DFT results

Calculations on AgPd6AuSn4 (space group C2/m) (+2% biaxial strain in the (001) plane, other dimensions held) with GGA-PBEsol yield a mean density of states in a window of roughly ±0.4 eV centred on E_F of 0.365 states/eV per atom, an E_strained − E_unstrained of 12.33 meV per atom and an average in-plane stress (σ_xx + σ_yy)/2 (tensile > 0) of 5.452 GPa.